We ran r2SCAN+rVV10 on CaMgSn₂Sr₂ [P4₂/nmc, No. 137] and found that its density ρ is 4.05 g/cc, its E_hull (compound itself excluded from the hull) is 28 meV/atom and its cohesive energy is 3.20 eV atom⁻¹. When Ge₃Pd₄Rb [P4/mmm, No. 123] is calculated with DFT-r2SCAN, the density ρ is 7.21 g/cc, the cohesive energy is 3.95 eV atom⁻¹ and the electronic density of states at the Fermi level N(EF) is 0.379 per eV per atom. We ran DFT-r2SCAN on C₂KLuO₆ [R3̄m, No. 166] and found that its density ρ is 4.05 g/cc and its cohesive energy is 6.03 eV atom⁻¹. We ran r2SCAN+rVV10 on VO2(OH) [Cc] and found that its density ρ is 3.48 g/cc, its E_hull (compound itself excluded from the hull) is 29 meV/atom and its cohesive energy is 5.21 eV atom⁻¹. When Ca₂MgN [R3̄m, No. 166] is calculated with DFT (LDA), the density ρ is 2.20 g/cc and the electronic density of states at the Fermi level N(EF) is 0.34 per eV per atom. When LiPbSb [F-43m] is calculated with DFT-r2SCAN, the density ρ is 7.21 g/cc, the E_hull (compound itself excluded from the hull) is 85 meV/atom and the cohesive energy is 2.60 eV atom⁻¹. When LiNa₂P [F4̄3m, No. 216] is calculated with DFT-r2SCAN, the density ρ is 1.94 g/cc and the cohesive energy is 2.28 eV atom⁻¹. We ran r2SCAN+U on MnAs2O6 [P-31m] and found that its density ρ is 5.29 g/cc and its E_hull (compound itself excluded from the hull) is -57 meV/atom. We ran DFT-r2SCAN on B₃CoV [Cmcm, No. 63] and found that its density ρ is 6.14 g/cc, its E_hull (compound itself excluded from the hull) is -4 meV/atom, its cohesive energy is 6.19 eV atom⁻¹ and its electronic density of states at the Fermi level N(EF) is 0.34 per eV per atom. When AsCuHfSi [P4/nmm, No. 129] is calculated with DFT-r2SCAN, the density ρ is 9.03 g/cc, the cohesive energy is 5.04 eV atom⁻¹ and the electronic density of states at the Fermi level N(EF) is 0.149 per eV per atom. We ran DFT-r2SCAN on O₈Pb₃V₂ [C2/c, No. 15] and found that its density ρ is 7.06 g/cc, its E_hull (compound itself excluded from the hull) is -1 meV/atom and its cohesive energy is 5.19 eV atom⁻¹. When Cl₃LiRa [Pm3̄m, No. 221] is calculated with r2SCAN+rVV10, the density ρ is 4.82 g/cc, the E_hull (compound itself excluded from the hull) is 4 meV/atom and the cohesive energy is 4.07 eV atom⁻¹. When SrYbIn2Sn2 [P-6m2] is calculated with DFT-PBE, the density ρ is 6.50 g/cc, the E_hull (compound itself excluded from the hull) is 45 meV/atom, the cohesive energy is 2.82 eV atom⁻¹ and the electronic density of states at the Fermi level N(EF) is 0.24 per eV per atom. When Ag₃C₆CoN₆ [P3̄1m, No. 162] is calculated with DFT-r2SCAN, the density ρ is 3.14 g/cc, the E_hull (compound itself excluded from the hull) is 370 meV/atom and the cohesive energy is 5.12 eV atom⁻¹. When CdHg₅Li₂Mg₂ [P4/mmm, No. 123] is calculated with DFT-r2SCAN, the density ρ is 9.83 g/cc, the E_hull (compound itself excluded from the hull) is 0 meV/atom, the cohesive energy is 1.25 eV atom⁻¹ and the electronic density of states at the Fermi level N(EF) is 0.29 per eV per atom. When MgPH [C2] is calculated with DFT-r2SCAN, the density ρ is 1.80 g/cc, the E_hull (compound itself excluded from the hull) is 26 meV/atom and the cohesive energy is 2.93 eV atom⁻¹. We ran DFT-r2SCAN on CuLuSrTe₃ [Cmcm, No. 63] and found that its density ρ is 6.72 g/cc, its E_hull (compound itself excluded from the hull) is -6 meV/atom and its cohesive energy is 4.16 eV atom⁻¹. When C₄OsScY₂ [Immm, No. 71] is calculated with DFT-r2SCAN, the density ρ is 7.27 g/cc, the cohesive energy is 6.77 eV atom⁻¹ and the electronic density of states at the Fermi level N(EF) is 0.321 per eV per atom. We ran r2SCAN+rVV10 on AlBrSe [Pnma, No. 62] and found that its density ρ is 3.74 g/cc, its E_hull (compound itself excluded from the hull) is -26 meV/atom and its cohesive energy is 3.77 eV atom⁻¹. As measured, AlBrSe (monoclinic, P21/m) has a density of 2.98 g/cm³. When LuHgSeI [Cmcm] is calculated with r2SCAN+D4, the density ρ is 6.95 g/cc and the E_hull (compound itself excluded from the hull) is 37 meV/atom. We ran DFT-PBE on Ni₂Y [I4/mmm, No. 139] and found that its density ρ is 6.78 g/cc, its E_hull (compound itself excluded from the hull) is 59 meV/atom, its cohesive energy is 4.94 eV atom⁻¹ and its electronic density of states at the Fermi level N(EF) is 0.49 per eV per atom. When B₇Na₃O₁₂ [P1̄, No. 2] is calculated with DFT-r2SCAN, the density ρ is 2.40 g/cc, the E_hull (compound itself excluded from the hull) is -6 meV/atom and the cohesive energy is 6.21 eV atom⁻¹. When (Na2O)0.30(B2O3)0.70 (alloy, amorphous) is measured, the density is 2.34 g/cm³ (annealed glass, batch composition, Archimedes in kerosene). We ran r2SCAN+rVV10 on MgS₂Sn [I4₁/amd, No. 141] and found that its density ρ is 4.05 g/cc, its E_hull (compound itself excluded from the hull) is 138 meV/atom and its cohesive energy is 3.83 eV atom⁻¹. We ran DFT-r2SCAN on AlKTe₂ [I4̄2d, No. 122] and found that its density ρ is 3.67 g/cc, its E_hull (compound itself excluded from the hull) is 38 meV/atom and its cohesive energy is 3.18 eV atom⁻¹.